First-principles data

With r2SCAN meta-GGA, we obtain for AlN with dual cation substitution by Zn (8.33%) and Ti (8.33%) in the layered-hexagonal (h-BN-type) phase, layers held planar (lattice-matched in plane to wurtzite (0001), biaxially strained by -2%, one SQS supercell (Al₄₀Zn₄Ti₄N₄₈)) (remark: not checked against measurements) an a-axis lattice constant of 3.078 Å and a lattice parameter c of 4.609 Å.
Calculations on Oᵢ migration in rhenium [P6₃/mmc] with RPBE on rescaled r²SCAN geometries (remark: the same calculation in r2SCAN missed its lab check on diffusivities; reaching this path from the most stable site may cost more) yield a 3D migration energy barrier E_m without zero-point correction of 1.43 eV and a ZPE-corrected 3D migration barrier (ZPE from r2SCAN) of 1.38 eV.
Calculations on Cl occupying the oxygen site in amorphous 5:1:3 In-Ga-Zn oxide (per-site values, averaged) with HSE06 hybrid DFT (remark: a learned potential made the glass; not checked against measurements; the sites that gave a value needn't be typical; some of the neutral vacancies are shallow in r2SCAN, and may ionise in a larger cell) yield a Fermi level, counted upwards from the conduction band minimum, at which the ion takes two electrons and parts into a neutral O vacancy and a distant ion (charge +1) of 0.58 eV.
With RPBE//rev-vdW-DF2, we obtain for Ni(tmeda)Cl₂* + Al(CH₃)₂* → Ni(tmeda)Cl* + Al(CH₃)₂Cl* over Al-terminated NiAl(100) (tmeda: tetramethylethylenediamine) (remark: the barrier may be far too high, as the path may not begin at the reactant's lowest pose; only an estimate, as no saddle converged) an activation barrier from reactants adsorbed at infinite separation of 0.67 eV.
With r2SCAN meta-GGA, we obtain for the Ti–vacancy complex (TiHf–VO) in monoclinic hafnium oxide (3-fold Hf-coordinated O site, mean distance 2.08 Å, total magnetic moment 1 μB for q = +1 and 2 μB for q = 0) (remark: the spin is unsure; the host also self-traps holes; such barriers missed their lab check, and real ones can be far lower) a height of the crossing point above the initial-state minimum in the configuration coordinate diagram, hole capture at q = 0 of 2.08 eV and a Marcus hole-capture barrier, q = 0 of 1.93 eV.
With DD-PBE0 on HSE06 geometries, we obtain for Y at the Ge position (YGe) in α-quartz germanium dioxide (charge +1, spin 1, about C1 symmetry, nucleus: Y with 7 O at 2.01 to 2.87 Å, part of the defect, 3.27 Å from the atom with the most spin) (remark: a lower, rearranged state exists; the ground state is unsure) a site spin magnetisation (Voronoi-cell integration) of -0.006 electrons.
Calculations on a C atom (in C10H28GeO2SbSi2; bonded to 2 H, O and C; one of 2 alike) of the adsorbed product of the step O-Ge(OEt)3* + Sb(SiMe3)3 → O-Ge(OEt)2(Sb(SiMe3)2)* + SiMe3(OEt) (earlier: Ge(OEt)4 binds at O-H and loses OEt as EtOH) on SiO₂(101) (α-cristobalite, single SiOH: 4.9 nm⁻²) (surface coverage 0.61 nm⁻²) with HSE06 ΔSCF on r²SCAN+rVV10 geometries (remark: not checked against measurements; the product may have lower forms; less sure, as electrons probably drifted into a level that the hole pulls down) yield a core-level C 1s binding-energy shift (relative to C bonded to 2 H, O and C in gaseous Ge(OEt)4) of 0.09 eV.
Calculations on the etch step HF(g) → F (on 1 Al) + H (on 1 O), with the surface's O-Al and O-Al parted (HF splitting its H-F bond, starting over Al and O) on a-Al₂O₃ with 7.2 F atoms/nm² (A_cell = 1.11 nm²) with transition-state theory on RPBE//r²SCAN+rVV10 (remark: not checked against measurements; one patch of a glass that a learned potential made; the surface is metastable, as it has a lower form) yield a log₁₀[k(25 °C)/s⁻¹] for reaction from the adsorbed complex of 5.2, a log₁₀[k(250 °C)/s⁻¹] for reaction from the adsorbed complex of 8.6 and a log₁₀[k(600 °C)/s⁻¹] for reaction from the adsorbed complex of 10.4.
Calculations on BP (space group F-43m) doped with Si to 2.7×10²¹ cm⁻³ (6.25% substitution of P) (periodically doped with neutral impurities, r2SCAN cell parameters from before doping, excluding SOC) with r2SCAN meta-GGA (remark: not checked against measurements) yield a Fermi energy measured down from the top of the valence band in the dopant-free host with as many holes and a uniform neutralizing background of 0.550 eV.
Calculations on the band of the antisymmetric C-H stretch of CH2 bonded to C and N (the lower in wavenumber of 2 such; one mode per cell) at the reacting site after the step Hf(NEtMe)4 → Hf(NEtMe)3* + NEtMe* on bare buckled-dimer Ge(100)-p(2×2) surface (1.3 nm² per periodic cell) with DFT (PBEsol) (remark: another conformer than in r2SCAN+rVV10; the product may have lower forms) yield a mean internuclear distance r of the bonds taking part in the stretch of 1.113 Å.
With ωB97M-V/C-PCM//B3LYP-D4, we obtain for the aqueous cleavage of the Si-Sb bond of SiF3-SbH2 (a cluster model of antimony-doped silicon) by HF (3 further explicit waters, etchant at 1 mol/L, associative path) (remark: this method missed its lab check) a Gibbs energy ΔG of the post-reactive complex relative to the reactants at infinite separation (25 °C) of -61.5 kJ/mol.
With RPBE//rev-vdW-DF2, we obtain for CHC adsorbed on Ir(111) precovered with 3.9 N per nm² (1.03 nm² cell) (remark: the same calculation in rev-vdW-DF2 missed its lab check on clean surfaces) a ΔE_form (ref. CH₄(g) and H₂(g)) of 3.79 eV and a ΔE_ads relative to the clean surface (positive = weaker adsorption) of 0.58 eV.
Calculations on gaseous SnCl2(CO) (name: carbonyldichlorotin) with binary-encounter-Bethe (BEB) theory on G0W0 levels//ωB97X-D3(BJ) (remark: not checked against measurements) yield a ⟨σ_ion v⟩ for Maxwellian electrons at kT_e = 2 eV of 4e-16 m³/s, a ⟨σ_ion v⟩ for Maxwellian electrons at kT_e = 3 eV of 3.3e-15 m³/s, a ⟨σ_ion v⟩ for Maxwellian electrons at kT_e = 5 eV of 2.1e-14 m³/s and a ⟨σ_ion v⟩ for Maxwellian electrons at kT_e = 10 eV of 1.1e-13 m³/s.
Calculations on the Ca–Si complex (CaAl–SiAl) in wurtzite aluminum nitride [P6₃mc] (charge +1, C1 symmetry, local vibrational mode: the only one, mainly a stretch of N-Si) with r2SCAN meta-GGA (remark: may lie within the host's longitudinal optical band) yield a harmonic vibrational frequency shift on substituting ³⁰Si for the defect's ²⁸Si of -5.3 cm^-1.
Calculations on defect complex of an oxygen vacancy and an added chlorine atom near the a-ZrO₂/a-Al₂O₃ heterointerface (at a depth of 0.1 Å in amorphous Al₂O₃ from interface 1) with r2SCAN meta-GGA (remark: one site in one model; not checked against measurements) yield an E_bind of Cl (isolated-atom reference, positive = stable against loss of the atom), same charge +1 with and without the atom of 4.43 eV, an E_bind of Cl (isolated-atom reference, positive = stable against loss of the atom), same charge 0 with and without the atom of 3.35 eV and a Cl binding energy with E_F at the conduction band edge of a-ZrO₂ (free-atom reference, positive = bound) of 3.35 eV.
With harmonic transition-state theory on rev-vdW-DF2, we obtain for bond cleavage in HCOOH* to yield CHOH* and O* on Mo(321) with an acetylacetonate adlayer of 1.8 ligands nm⁻² (1.67 nm² cell, acac: acetylacetonate) (remark: this method missed its lab check on clean surfaces' barriers; the layer has a lower arrangement that the search missed) a log10 of the forward rate constant in s⁻¹ at 200 °C of 7.6, a log10 of the forward rate constant in s⁻¹ at 300 °C of 8.5, a log10 of the forward rate constant in s⁻¹ at 400 °C of 9.1 and a log10 of the site-normalized backward rate constant in s⁻¹ at unit coverages, 300 °C of -1.9.
With r2SCAN meta-GGA, we obtain for an added Os atom in ZrB2 [P6/mmm] (having taken the site of one B, which it pushed off) an Os site moment, m(Os) of 0 Bohr magnetons, a V_rel of 30.1 Å^3, a closest Os-B contact of 2.04 Å and a closest Os-Zr contact of 2.64 Å.
With B2GP-PLYP-D3(BJ)//ωB97X-D3(BJ), we obtain for the gas-phase dissociative ionization e⁻ + SiH2(NMe2) → SiH2 + NMe2⁺ (rearranged) + 2 e⁻ (remark: not checked against measurements) a thermochemical threshold at 0 K of 8.79 eV.
Calculations on the metathesis reaction GeCl₄ + GeH₄ → GeHCl₃ + GeH₃Cl in the gas phase with ωB97X-D3(BJ) yield a Ge–Cl internuclear separation for the new bond in the second-listed product of 2.15 Å, a Ge–Cl Mayer bond order in the second product (new bond) of 1.01 and a Hirshfeld charge at the Ge center of the second product of 0.33 e.
Calculations on an O vacancy near the interface of amorphous Al2O3 on β-Ga2O3(-201) (1.4 Å into the amorphous Al2O3 from interface 1, at a site bonded to 3 Al) with r2SCAN meta-GGA (remark: one site in one model; a metastable level in HSE06; the same calculation in HSE06 missed its lab check) yield a thermodynamic transition level ε(+1/0) relative to the β-Ga₂O₃ VBM of 2.69 eV.
Calculations on the Ti–vacancy complex (TiHf–VO) in hafnium silicate [I4₁/amd] (energetically preferred configuration in each charge state) with HSE06 hybrid DFT (remark: it may have changed its form; not checked against measurements) yield a formation energy at +2% (001) biaxial strain relative to the unstrained crystal, q = 0 of 116 meV.
With r²SCAN+rVV10//rev-vdW-DF2, we obtain for cyclo[C(CHCHO)CHCHCHCH]* + O* → cyclo[C(CHCO)CHCHCHCH]* + OH* on Rh(100) (remark: not checked against measurements) a reaction energy with each species adsorbed separately of -0.08 eV.
With r²SCAN ΔSCF on r²SCAN+rVV10 geometries, we obtain for a C atom (bonded to H and 2 C, and to Ta of the surface) of intact adsorbed Pt(MeCp)Me3 on uncovered, distorted (100) face of TaN in its cubic phase (surface coverage 0.65 nm⁻²) (remark: its lab check passed, but had no case like this; the thin slab distorts; the surface is metastable, as it has a lower form; partly dissociated, with a bond stretched by over 18%; the slab is probably too thin, so it may be 0.4 eV off) a BE(C 1s) relative to the Fermi edge with single-line experimental calibration of 284.15 eV.
Calculations on an extra Ir atom in amorphous SiOCN with 11% H (charge +3, Fermi level at mid-gap, mean over cells' lowest sites) with PBEsol on r²SCAN geometries (remark: not checked against measurements; the glass is a bond-switching model; charge or spin leaves the guest in some cells) yield a dissolution energy relative to bulk Ir of 9.09 eV and a solution energy relative to a free Ir atom of 0.72 eV.